Calculated properties

Crystal & Space group & Theory & Result \\
\hline
Hf1 Nb1 Ru2 & Fm-3m & r2SCAN meta-GGA & magnetisation 0.048 T; spin polarisation at Fermi level 40 % \\
Bi1 Na5 Te4 & Immm & HSE06 hybrid DFT & calculated least direct gap 1.84 eV; calculated band gap with spin-orbit coupling 1.04 eV; calculated least direct gap with spin-orbit coupling 1.38 eV \\
Ca2 Ni1 Pt1 Zn1 & Imm2 & r2SCAN meta-GGA & reflectance (450 nm) 43 %; reflectance (550 nm) 50 %; reflectance (633 nm) 55 %; reflectance (650 nm) 56 % \\
Ti3PtGa2 & P4/mmm & r2SCAN meta-GGA & colour CIELAB (L*) 77; colour CIELAB (a*) 1; colour CIELAB (b*) 4; colour CIELAB (C*) 4 \\